Formula	System	Method	Remark	Stable charge state across the a-In$_{3}$GaZn$_{2}$O$_{8}$ band gap [e]
Al replacing In, plus added H, near the interface of an amorphous Al$_{2}$O$_{3}$ layer on amorphous In$_{3}$GaZn$_{2}$O$_{8}$	d$_{int}$ = 6.6 Å (in a-In$_{3}$GaZn$_{2}$O$_{8}$, from interface #1)	TASK	one site in one model; shallow levels aren't counted	1
V_O near the a-HfO$_{2}$/a-In$_{3}$GaZn$_{2}$O$_{8}$ interface	layer: amorphous HfO$_{2}$, distance from interface 2: 1.2 Å, bonded atoms: 3 Hf	HISS	one site in one model; shallow levels aren't counted; the defect moves or rebonds away from this site; a lower structure may be missing	2